Calculated properties

Bi₂GeS₄ [No. 166] / r²SCAN, over all directions / average electron effective mass 0.27 m0
Ga2Si2O7 [P21/c] / HSE06 with spin-orbit coupling where it matters, over all directions / average electron effective mass 0.41 m0
Mg2HgS3 [Fdd2] / r²SCAN, without spin-orbit coupling, over all directions / average electron effective mass 0.28 m0
Ca2Ti3O8 [C2/m] / r²SCAN, without spin-orbit coupling, over all directions / average electron effective mass 2.26 m0